First-principles data

Q: What does r²SCAN give for ScCu2O4 (C2/c)?
A: The length of lattice vector b is 9.354 Å.

Q: What does r²SCAN give for monoclinic Sc$_{2}$Hf$_{2}$Ir$_{3}$ (C2/m)?
A: The length of lattice vector b is 4.536 Å, the lattice parameter c is 7.908 Å, the ρ is 12.80 g/cc, the ⟨d$_{NN}$⟩ is 2.758 Å and the mean separation ⟨d⟩ between hafnium and its 7 closest neighbors is 2.770 Å.

Task: estimate the r²SCAN result for Sn substituting for In in InGa4AlP6 (C2) (1 in 4) (remark: doubtful).
Answer: length of lattice vector b 16.58 Å and ΔV/V (per-atom volumes) 0.189 %

Q: What does r²SCAN give for substitutional Ga on the In site (next to 4 Au and 2 Ni) in triclinic NiAu$_{5}$In$_{4}$ (P$\bar{1}$) (1 in 12)?
A: The length of lattice vector b is 5.450 Å, the ⟨d⟩ from the doped site to its 6 NNs is 2.658 Å and the ΔV/V (per-atom volumes) is -1.143 %.

Q: What does r²SCAN give for substitutional Te on the S site (3-fold site) in monoclinic NaH$_{2}$S$_{2}$O$_{4}$ (C2) (1 in 8) (remark: doubtful)?
A: The length of lattice vector b is 6.411 Å.

Q: What does r²SCAN give for orthorhombic KAu$_{2}$AsSe$_{4}$ (I222) (remark: doubtful: two programs disagree under PBEsol)?
A: The length of lattice vector b is 8.302 Å.

Q: What does r²SCAN give for BaIr (Pnma)?
A: The length of lattice vector b is 4.618 Å, the ρ is 8.922 g/cc, the ⟨d$_{NN}$⟩ is 2.800 Å and the mean separation ⟨d⟩ between barium and its 13 closest neighbors is 3.701 Å.

Task: estimate the r²SCAN result for Br substituting for S (next to 2 Ca and 4 Sn) in CaSn3S4 (Cmmm) (1 in 16).
Answer: length of lattice vector b 11.72 Å, lattice parameter c 4.089 Å and ⟨d⟩ from the doped site to its 6 NNs 3.156 Å

Task: estimate the r²SCAN result for monoclinic Ti$_{3}$RhCo$_{8}$ (P2/m) (remark: doubtful).
Answer: length of lattice vector b 3.592 Å, ρ 8.333 g/cc, β (conventional cell) 107.0 ° and mean separation ⟨d⟩ between cobalt and its 12 closest neighbors 2.561 Å

Q: What does GGA-PBEsol give for orthorhombic SrTiO$_{3}$ (Amm2) (remark: doubtful)?
A: The length of lattice vector b is 5.513 Å and the lattice parameter c is 5.516 Å.

Q: What does r²SCAN give for substitutional Au on the Mg site (next to 2 Ga, 8 Mg and 2 Zn) in orthorhombic Mg$_{6}$ZnGa (Fmmm) (1 in 24) (remark: doubtful)?
A: The length of lattice vector b is 8.193 Å.

Q: What does r²SCAN give for monoclinic CaRu$_{2}$Ga$_{5}$ (C2/m) (remark: doubtful)?
A: The length of lattice vector b is 7.826 Å.

Q: What does r²SCAN give for Mg substituting for Sn (next to 2 Si and 2 Sn) in Sn4Ge3Si5 (Pm) (1 in 8)?
A: The length of lattice vector b is 4.038 Å and the lattice parameter c is 10.38 Å.

As measured, RbAuO2 (KCuO2 type, Cmcm) has a density of 6.2 g/cm³ (X-ray diffraction).
Q: What does HSE give for monoclinic RbAuO$_{2}$ (P2$_{1}$/m)?
A: The length of lattice vector b is 6.008 Å, the lattice parameter c is 6.604 Å, the ρ is 5.892 g/cc, the ⟨d$_{NN}$⟩ is 2.204 Å and the mean separation ⟨d⟩ between gold and its 4 closest neighbors is 1.998 Å.

Task: estimate the r2SCAN+D3(BJ) result for Te substituting for Se (next to 2 Al and 1 As) in AlAsSe3 (C2/m) (1 in 18).
Answer: length of lattice vector b 3.534 Å, lattice parameter c 10.23 Å, ⟨d⟩ from the doped site to its 3 NNs 2.681 Å and ΔV/V (per-atom volumes) 2.123 %

Task: estimate the r²SCAN result for Sb3Te4 (Cmmm).
Answer: length of lattice vector b 12.23 Å, ρ 6.144 g/cc, ⟨d$_{NN}$⟩ 3.077 Å and mean separation ⟨d⟩ between antimony and its 6 closest neighbors 3.095 Å

Task: estimate the r²SCAN result for monoclinic H$_{6}$AlO$_{4}$I (C2/c) (remark: doubtful).
Answer: length of lattice vector b 13.80 Å

Q: What does r²SCAN give for Nb2TaW6 (C2/m)?
A: The length of lattice vector b is 4.535 Å, the lattice parameter c is 5.315 Å, the ρ is 16.47 g/cc, the ⟨d$_{NN}$⟩ is 2.758 Å, the β (conventional cell) is 111.3 ° and the mean separation ⟨d⟩ between tungsten and its 8 closest neighbors is 2.772 Å.

Q: What does r2SCAN+rVV10 give for monoclinic PdN$_{2}$O$_{6}$ (P2$_{1}$/c)?
A: The length of lattice vector b is 5.926 Å, the lattice parameter c is 8.141 Å, the ρ is 3.628 g/cc, the ⟨d$_{NN}$⟩ is 1.328 Å, the β (conventional cell) is 108.6 ° and the mean interlayer distance is 4.372 Å.